First-principles data

With GGA-PBEsol, we obtain for HfPtAu7 [Imm2] a bulk modulus B of 176 GPa.
With HSE, we obtain for KIrSe2 [R-3m] (on the lattice of KIrS2) a bulk modulus B of 114 GPa.
Calculations on Cs2Ca2H2Cl3F [Cmme] with SevenNet-0+D3(BJ) (machine-learned potential) yield a bulk modulus B of 30 GPa.
Calculations on CaB2O4 [Cccm] with MACE-MPA-0 (machine-learned potential) yield a bulk modulus B of 102 GPa.
With r²SCAN, we obtain for Sc2InSbO6 [R3] (on the lattice of Sc2BiSbO6) a bulk modulus B of 39 GPa.
Calculations on TaTi3O8 [R-3] with MACE-MPA-0 (machine-learned potential) yield a bulk modulus B of 234 GPa.
Calculations on Pb5HgSeTe5 [P3m1] with GFN1-xTB (tight binding) yield a bulk modulus B of 90 GPa.
Calculations on Pb3P4 [P-43m] with GGA-PBEsol yield a bulk modulus B of 22 GPa.
With MACE-MPA-0 (machine-learned potential), we obtain for Co4PtPd2Ni3 [P4mm] a bulk modulus B of 200 GPa.
With r²SCAN, we obtain for PbB2Te4 [I422] a bulk modulus B of 35 GPa.
With SevenNet-l3i5 (machine-learned potential), we obtain for K3MgZn2Sb3O12 [C2] a bulk modulus B of 33 GPa.
With SevenNet-0 (machine-learned potential), we obtain for YAuPb [P63/mmc] (remark: doubtful: it relaxed to a cell whose proportions differ from the given one's by over 8%) a bulk modulus B of 71 GPa.
Calculations on TaSi4C5 [P3m1] with GFN1-xTB (tight binding) (remark: doubtful: the cell is unstable against strain in DFT) yield a bulk modulus B of 184 GPa.
With PET-OMat-S (machine-learned potential), we obtain for V4CrCo3 [P4/mmm] a bulk modulus B of 198 GPa.
Calculations on La2Bi4O8BrCl [I4/mmm] with GGA-PBEsol yield a bulk modulus B of 69 GPa.
Calculations on CoMn [P-3m1] with PET-OMat-S (machine-learned potential) yield a bulk modulus B of 100 GPa.